Computed values

crystal  symmetry  theory  density [g/cm^3]  decomposition energy (negative if stable) [meV atom⁻¹]  cohesion energy [eV per atom]
Pb<sub>2</sub>CaSrO<sub>6</sub>  Pmc2<sub>1</sub>, no. 26  r2SCAN  7.45  16  4.59